First-principles data

DFT-HSE06 gives chalcopyrite silver gallium sulfide a calculated min. direct gap of 2.29 eV. Experiment gives it a band gap of 2.7 eV (chalcopyrite, 298 K).
DD-r²SCANH with spin-orbit coupling predicts that LiBiSe2 in R-3m, #166 has an energy by which the lowest direct gap exceeds the band gap with the DD-r2SCANH functional of 0.00 eV.